First-principles data

## ordered Cs₀.₅Na₀.₅Br (space group P4/nmm, no. 129)
r²SCAN+rVV10 shifted to the HSE06 gap results
refractive index in the long-wavelength limit: 1.64
electronic dielectric constant: 2.68
refractive index at 589 nm: 1.66
birefringence Δn at long wavelengths: 0.005
Δn at 589 nm: 0.005
reciprocal dispersive power: 36

## Bi₆O₅F₈ (space group P1, no. 1)
r2SCAN results
ΔHf: -2.05 eV atom⁻¹